Calculated properties

[DFT-r2SCAN] am-InGaZnO4, O atom (bonded to 2 In, 1 Ga and 1 Zn; 1.85 Å from the defect) at interstitial H (charge +1; as a hydroxyl; nearest metals Zn at 2.2 Å, In at 2.6 Å, Ga at 2.7 Å, In at 2.8 Å and Ga at 2.9 Å) (remark: such values missed their lab check; a learned potential made the glass): oxygen-17 quadrupolar coupling C_Q = -3.76 MHz, quadrupolar asymmetry = 0.64